Relaxed structures from a DFT study of Al on Zr's site next to F on O's site in HfZrO4 (Pc); polar orthorhombic phase, Hf and Zr in alternate (001) planes, on the O site with 1 Hf and 2 Zr at a mean 2.11 Å

They can include metastable forms, forms that only their symmetry keeps from distorting, and reference structures, such as a clean host or a free molecule. Many lattices were held, and may come from another functional. Learned potentials proposed many of the starting structures, and made any amorphous part.

A supercell with the defect (1 Al, 1 F, 24 Hf, 95 O and 23 Zr atoms, charge -1, net moment 1 μB), relaxed in HSE06:
144
Lattice="-5.2731 -10.1022 5.0861 -5.25 5.0511 -10.1482 5.2808 -5.0511 -10.1641" pbc="T T T"
Al -0.421 -1.143 -17.535
O -1.393 -4.883 -16.487
O -1.435 0.134 -16.483
O -0.714 -2.19 -15.975
Hf 0.205 -3.874 -15.261
Hf -2.432 -6.244 -15.223
Hf -2.453 -1.196 -15.206
O -3.806 -5.22 -13.963
O -1.176 -4.868 -13.967
O -3.81 -0.174 -13.95
O -1.182 0.179 -13.968
O -4.536 -7.867 -13.434
O -1.898 -7.237 -13.444
O -4.546 -2.874 -13.426
O 0.706 -2.871 -13.412
O -1.924 -2.185 -13.424
Zr -2.772 -8.934 -12.701
Zr -5.402 -6.233 -12.681
Zr -0.131 -6.221 -12.688
Zr -2.766 -3.875 -12.68
Zr 2.483 -3.867 -12.673
Zr -0.156 -1.199 -12.691
Zr -2.771 1.198 -12.68
O -4.177 -10.332 -11.57
O -1.428 -9.938 -11.409
O -4.034 -5.235 -11.397
O 1.222 -5.229 -11.39
O -1.41 -4.881 -11.406
O 3.855 -4.867 -11.368
O -4.05 -0.181 -11.412
O -1.424 0.176 -11.41
O -3.357 -7.938 -10.862
O -5.993 -7.275 -10.897
O -0.72 -7.26 -10.878
O -3.345 -2.838 -10.876
O 1.908 -2.843 -10.878
O -5.982 -2.191 -10.874
O -0.73 -2.198 -10.872
O -3.372 2.2 -10.853
Hf -2.45 -11.28 -10.151
Hf -5.085 -8.974 -10.206
Hf -5.109 1.153 -10.215
Hf 0.195 -8.922 -10.144
Hf -2.447 -6.249 -10.145
Hf 2.88 -6.235 -10.08
Hf -5.062 -3.854 -10.132
Hf 0.191 -3.871 -10.145
Hf -2.449 -1.151 -10.116
O -3.831 -10.281 -8.943
O -1.185 -9.929 -8.892
O -3.81 -5.216 -8.882
O 1.478 -5.206 -8.878
O -6.436 -4.875 -8.887
O -1.177 -4.881 -8.888
O -3.853 -0.036 -8.887
O -1.157 0.137 -8.908
O -6.447 0.247 -8.88
O 4.204 -4.96 -8.807
O -4.553 -7.925 -8.374
O 0.717 -7.907 -8.352
O -4.533 -2.821 -8.357
O -7.168 -2.158 -8.358
O -1.928 -12.274 -8.343
O -7.193 -7.225 -8.346
O -1.921 -7.234 -8.348
O 0.708 -2.872 -8.348
O -1.935 -2.171 -8.341
F -4.651 2.616 -8.349
O 3.363 -7.189 -8.249
Zr -0.144 -11.301 -7.599
Zr -2.795 -8.919 -7.629
Zr 2.491 -8.893 -7.603
Zr -5.405 -6.251 -7.611
Zr -0.146 -6.229 -7.6
Zr -8.044 -3.852 -7.597
Zr -2.783 -3.859 -7.593
Zr 2.499 -3.86 -7.603
Zr -0.144 -1.181 -7.615
Zr -5.396 -1.121 -7.585
Zr -2.809 1.225 -7.48
O -4.051 -10.284 -6.359
O -9.32 -5.224 -6.369
O 1.217 -10.268 -6.338
O -1.415 -9.914 -6.34
O -4.044 -5.247 -6.331
O 1.207 -5.232 -6.324
O -6.669 -4.864 -6.33
O -1.41 -4.879 -6.335
O -1.376 0.168 -6.311
O -3.986 -0.326 -6.236
O -8.632 -2.814 -5.854
O -0.718 -12.302 -5.803
O -3.346 -7.911 -5.811
O 1.903 -7.912 -5.786
O -5.976 -7.273 -5.823
O -0.714 -7.249 -5.798
O -3.315 -2.907 -5.764
O 1.918 -2.856 -5.801
O -5.981 -2.209 -5.797
O -0.712 -2.209 -5.802
O -3.344 2.171 -5.7
Hf -2.437 -11.284 -5.085
Hf -5.088 -8.94 -5.072
Hf 0.177 -8.933 -5.078
Hf -7.696 -6.222 -5.059
Hf -2.454 -6.231 -5.075
Hf -5.071 -3.874 -5.063
Hf 0.18 -3.874 -5.068
Hf -2.442 -1.188 -5.055
Hf 0.199 -14.01 -5.031
O -8.898 -5.018 -3.963
O -3.81 -10.285 -3.824
O -1.193 -9.93 -3.813
O -3.792 -5.231 -3.799
O -6.367 -4.892 -3.794
O -1.183 -4.88 -3.809
O -3.819 -0.178 -3.766
O -1.189 0.185 -3.788
O -1.925 -12.3 -3.297
O -4.558 -7.93 -3.288
O -7.218 -7.206 -3.278
O -1.923 -7.242 -3.281
O -4.546 -2.861 -3.254
O 0.706 -2.865 -3.269
O -1.921 -2.188 -3.26
Zr -2.785 -8.926 -2.54
Zr -5.423 -6.257 -2.525
Zr -0.156 -6.254 -2.547
Zr -2.795 -3.854 -2.522
Zr -0.155 -1.174 -2.527
O -4.032 -10.286 -1.266
O -1.414 -9.913 -1.254
O -1.406 -4.868 -1.252
O -4.059 -5.221 -1.245
O -3.368 -7.888 -0.741
O -6.01 -7.269 -0.726
O -3.338 -2.852 -0.675
O -0.734 -2.213 -0.735
Hf -2.449 -11.274 0.003
Hf -5.086 -8.935 0.004
Hf -2.465 -6.231 0.019
O -3.826 -10.269 1.248
O -3.825 -5.217 1.275
O -4.559 -7.904 1.771
